1. B2 AlPt, (1 1 0) face, thickness t = 10.8 Å: DFT-PBEsol E_vac − E_F 4.85 eV
2. Pd4RhY5 (P4/mmm), (1 1 0) face, thickness t = 9.8 Å: DFT-r2SCAN E_vac − E_F 3.27 eV
3. Zn5Ag4 (I4/mmm), (1 0 0) face, thickness t = 16.5 Å: PET-OMat-S (machine-learned potential) surface formation energy 0.83 J/m2
4. Hg2Cd2SiGeSe8 (C2): WC average volume per atom 25.1 Å³/atom
5. Hg3SnSe4 (Pmn21), (1 1 0) face, thickness t = 11.4 Å: DFT-HSE06 electron affinity χ 3.54 eV
6. Pd9TaSb2 (P4/mmm), Zn substitutional on Pd (site 1 of 4), with 5.56% zinc: PBEsol+SOC D(E) averaged from about 0.4 eV below to about 0.4 eV above E_F 0.663 states/eV per atom
7. AlAu (I4/mcm), (1 0 0) face, thickness t = 13.1 Å: DFT-HSE06 computed band gap 0.00 eV [experiment: bulk AlAu (monoclinic B31, P21/m): band gap = 0 eV (metallic, no gap)]
8. Al3FeMn2 (P4/mmm), (1 0 1) face, thickness t = 5.4 Å: PBEsol+SOC D(E) averaged from about 0.2 eV below to about 0.2 eV above E_F 0.728 states/eV per atom, max. atomic spin moment m_s 3.383 μ_B, maximum on-site orbital magnetic moment (absolute value) 0.048 μ_B
9. Mg2ZrRh (I4/mmm): DFT-PBEsol lowest ω_opt(Γ) (< 0 if imaginary) 121.1 cm^-1
10. Ba5Ta4O15 (P-3m1), Y substituting for Ba (site 1 of 3), 1 in 5: EV93 (remark: doubtful: the moment doesn't fit the electron count, so bands are partly filled on this k-mesh) total spin moment per cell 0.875 μ_B, max. atomic spin moment m_s 0.318 μ_B
11. CaCsHCl2 (P4/mmm): MS0 average volume per atom 27.9 Å³/atom
12. RhCoF6 (R-3), (11-20) face, thickness t = 7.4 Å: DFT-r2SCAN IP 7.72 eV
13. L21 AlPd2Sc: DFT-r2SCAN lattice parameter along the a axis 6.342 Å, ρ_calc 7.416 g cm⁻³, average nearest-neighbour interatomic distance 2.746 Å, shortest interatomic distance 2.746 Å
14. Cs3Au2Br (P4/mmm), (110) surface, 8.9 Å film: vdW-DF2 IP 4.55 eV
15. Pd6TaMg (P4/mmm), neutral vacant Ta site, 32-atom supercell: DFT-r2SCAN D(E) averaged from about 0.4 eV below to about 0.4 eV above E_F 0.738 states/eV per atom
16. CuMn2Sn2 (P2/c): DFT-HSE06 D(E) averaged from about 0.4 eV below to about 0.4 eV above E_F 0.323 states/eV per atom, spin polarisation near the Fermi level -9.25 %, max. atomic spin moment m_s 3.992 μ_B
17. Cd3Mg2S3Se2 (Imm2), N substitutional on S (site 2 of 3), 1/9 substitution: DFT-r2SCAN computed largest energy gap near the Fermi level 1.926 eV, computed gap between the highest occupied and lowest unoccupied levels 0.000 eV
18. TiSrF5 (C2/c), neutral Ti-on-Sr antisite defect, 28-atom cell, chemical potentials of the pure elements: mBEEF (remark: doubtful: it includes the strain energy of another functional's geometry) E_form 3.59 eV
19. Mg2PdSn2 (I41/amd), (001) surface, 14.7 Å film: DFT-PBEsol E_vac − E_F 4.00 eV
20. CuYMgP2 (P3m1), Ag substitutional on Mg, 1/9 substitution: DFT-PBEsol (remark: doubtful) ΔE_sub 1.25 eV
21. ruthenium monoboride (RuB) (Immm), (0 1 0) face, thickness t = 4.9 Å: vdW-DF3-opt2 D(E) averaged from about 0.2 eV below to about 0.2 eV above E_F 0.758 states/eV per atom
22. A15 AuV3 (Pm-3n), Sb substitutional on Au, with 12.5% antimony: DFT-PBEsol D(E) averaged from about 0.4 eV below to about 0.4 eV above E_F 1.318 states/eV per atom
23. Al3PAs2 (I-4m2), neutral Al vacancy (next to 4 As), 30-atom cell, from the pure elements: DFT-r2SCAN E_form 4.61 eV
24. potassium azide (KN3) (R-3m), (11-20) face, thickness t = 6.2 Å: DFT-HSE06 average nearest-neighbour interatomic distance 1.565 Å, z_max − z_min of the slab's atomic positions 3.998 Å, shortest interatomic distance 1.173 Å